* rhombohedral ordered Zr₀.₅Ti₀.₅N (R-3m, #166): r2SCAN lattice constant a 3.133 Å, lattice constant c 15.27 Å
* WMo5 (C2/m), (100) surface, 11.5 Å film: r2SCAN mean distance to the nearest neighbour 2.620 Å, distance between the film's outermost nuclei 9.985 Å, shortest distance between two atoms 2.514 Å